compound & system & method & remark & result \\
\hline
β-Si3N4(0001) with a mixed termination of Si-H at 6.0 nm⁻² and NH at 6.0 nm⁻² & RuO4 adsorbed, 1.50 nm² cell & transition-state theory on optB88-vdW//r²SCAN+rVV10 & not checked against measurements; an electron probably moves on adsorption & Arrhenius desorption activation energy of the intact molecule at 250 °C 0.47 eV; log10 of the first-order rate constant for molecular desorption in s⁻¹ at 150 °C 9.5; log10 of the first-order rate constant for molecular desorption in s⁻¹ at 250 °C 10.6; log10 of the first-order rate constant for molecular desorption in s⁻¹ at 350 °C 11.3; log10 of the first-order rate constant for molecular desorption in s⁻¹ at 450 °C 11.8 \\
bare W(110) & dichlorobis(cyclopentadienyl)hafnium adsorbed on a full inhibitor layer of bis(dimethylamino)dimethylsilane (bound by SiMe2(NMe2)2 → SiC4H12N* + C2H6N*; 1.3 per nm²), less one molecule per cell,, 1.48 nm² cell & transition-state theory on optB88-vdW//r²SCAN+rVV10 & not checked against measurements; with estimated vibrations & Arrhenius desorption activation energy of the intact molecule at 250 °C 1.64 eV; log10 of the first-order rate constant for molecular desorption in s⁻¹ at 150 °C -0.8; log10 of the first-order rate constant for molecular desorption in s⁻¹ at 250 °C 2.9; log10 of the first-order rate constant for molecular desorption in s⁻¹ at 350 °C 5.5 \\
amorphous Al2O3 with 7.2 OH per nm² & HCOOH adsorbed, 1.11 nm² cell & transition-state theory on HSE06-D3(BJ)//r²SCAN+rVV10 & not checked against measurements; includes a surface proton's move; one patch of a glass that a learned potential made; the slab has a lower form & Arrhenius desorption activation energy of the intact molecule at 250 °C 1.20 eV; log10 of the first-order rate constant for molecular desorption in s⁻¹ at 150 °C 3.2; log10 of the first-order rate constant for molecular desorption in s⁻¹ at 250 °C 6.0; log10 of the first-order rate constant for molecular desorption in s⁻¹ at 350 °C 7.8; log10 of the first-order rate constant for molecular desorption in s⁻¹ at 450 °C 9.2 \\
hydroxylated m-ZrO2(-111) with 4.5 bridging OH/nm² & bis(ethylbenzene)molybdenum adsorbed, 1.33 nm² cell & transition-state theory on optB88-vdW//r²SCAN+rVV10 & not checked against measurements & Arrhenius desorption activation energy of the intact molecule at 250 °C 1.14 eV; log10 of the first-order rate constant for molecular desorption in s⁻¹ at 150 °C 4.9; log10 of the first-order rate constant for molecular desorption in s⁻¹ at 250 °C 7.6; log10 of the first-order rate constant for molecular desorption in s⁻¹ at 350 °C 9.3; log10 of the first-order rate constant for molecular desorption in s⁻¹ at 450 °C 10.6 \\